Simulation summary

* Pb$_{3}$Se$_{2}$Te (space group C2/m), C2/m ordering: GFN1-xTB (tight binding) total energy with respect to the C2/c-ordered phase -1.271 meV atom⁻¹